According to r2SCAN, the iron interstitial in silicon carbodiimide nitride (Aea2, orthorhombic) (remark: a lower state may be missing) has an on-site magnetic moment of Fe in the +2 charge state, integrated over the PAW sphere of 3.52 μB, an on-site magnetic moment of Fe in the +1 charge state, integrated over the PAW sphere of 3.02 μB, an on-site magnetic moment of Fe in the 0 charge state, integrated over the PAW sphere of 2.35 μB, an on-site magnetic moment of Fe in the -1 charge state, integrated over the PAW sphere of 2.86 μB, an on-site magnetic moment of Fe in the -2 charge state, integrated over the PAW sphere of 2.13 μB and an on-site magnetic moment of Fe in the -3 charge state, integrated over the PAW sphere of 1.10 μB.